GaTi4N3 (P63/mmc) was studied in r2SCAN, where its absorption of a small sphere in water (400 to 700 nm) equals 20 μm²/μm³ and its absorption of a small sphere in water (700 to 1350 nm) equals 3.7 μm²/μm³.
Within r2SCAN, Sc2SeS (R3m) is found to have an absorption of a small sphere in water (400 to 700 nm) of 28 μm²/μm³ and an absorption of a small sphere in water (700 to 1350 nm) of 6.6 μm²/μm³.
Within r2SCAN+rVV10, CaPdBi2 (Cmcm) is found to have an absorption of a small sphere in water (400 to 700 nm) of 18 μm²/μm³ and an absorption of a small sphere in water (700 to 1350 nm) of 5.2 μm²/μm³.
Co2GeP (P2_1/c) was studied in r2SCAN, where its absorption of a small sphere in water (400 to 700 nm) equals 12 μm²/μm³ and its absorption of a small sphere in water (700 to 1350 nm) equals 2.6 μm²/μm³.